1. AgAu7Al2 [I4/mmm], (114) surface: r2SCAN surface energy γ 0.91 J m-2